First-principles data

* [Cd(C2H7NO)2(H2O)2]²⁺(aq), octahedral, singlet, ligand bound by 2 alcohol OH and 2 amine N, protonated at coordinated alcohol O ×2; ligand, in any protonation state: ethanolamine: B3LYP-D4/C-PCM with 12 explicit outer waters average bond distance between Cd and the amine N of the ligand 2.267 Å, mean Cd–OH(alcohol) bond length 2.497 Å, mean Cd–O(aqua) distance 2.401 Å, hydrogen-bond number N_HB (donor: solute, acceptor: outer waters) 7, no. of H-bonds accepted from outer H₂O 4